DFT results

| crystal | case | functional | remark | result |
|---|---|---|---|---|
| bare W(110) | reaction HfI4 → HfI3* + I* at a full inhibitor layer of butanethiol (bound by BuSH → C4H9S* + ½ H2; 6.1 per nm²), 1.48 nm² cell | rev-vdW-DF2//r2SCAN+rVV10 | not checked against measurements; from a constrained structure, not a true saddle; the inhibitors move aside, over an unknown barrier | transition-state energy relative to the separated reactants 4.04 eV; activation energy from the adsorbed state 4.45 eV; increase in TS energy caused by the inhibitor, relative to the uninhibited surface, each at its best site 8.74 eV |
| bare TiN(100) surface | reaction RuO4 → RuO3* + O* at a full inhibitor layer of diethyl sulfide (bound by Et2S → C2H5S* + C2H5*; 2.2 per nm²), 1.78 nm² periodic slab model | r2SCAN+rVV10 | not checked against measurements; an unconfirmed saddle; other bonds change too | transition-state energy relative to the separated reactants -5.41 eV; increase in TS energy caused by the inhibitor, relative to the uninhibited surface, each at its best site 1.58 eV |
| bare Cu(111) surface | reaction C4H3S* + H2O → thiophene + OH* at a full inhibitor layer of thiophene (bound by thiophene → C4H3S* + ½ H2; 4.7 per nm²), 1.48 nm² periodic slab model | r2SCAN+rVV10 | this method missed its lab check on layers' densities and losses; a higher saddle may lie on the way; the reference surface relaxed to a lower form; the surface rearranged as it relaxed | transition-state energy relative to the separated reactants 0.59 eV |
| bare Ru(101̄0) surface | reaction [C6H6N]* + MoCl5 → Cl* + [C6H6N]MoCl4* at a full inhibitor layer of aniline (bound by aniline → C6H6N* + ½ H2; 3.3 per nm²), 0.92 nm² periodic slab model | r2SCAN+rVV10 | not checked against measurements; its electronic state is in doubt; r2SCAN+rVV10's magnetism here may be an artefact | transition-state energy relative to the separated reactants -1.42 eV |
| OH-terminated amorphous HfO₂ (6.7 OH nm⁻²) | reaction [C4H7O2]* + HfCl4 → Cl* + [C4H7O2]HfCl3* at a full inhibitor layer of butanoic acid (bound by nPrCOOH + OH* → C4H7O2* + H2O; 5.0 per nm²), 1.19 nm² periodic slab model | ωB97M-V//r2SCAN+rVV10 | not checked against measurements; a higher saddle may lie on the way; an unconfirmed saddle; one patch of a glass that a learned potential made | transition-state energy relative to the separated reactants 0.01 eV; activation energy from the adsorbed state 0.54 eV |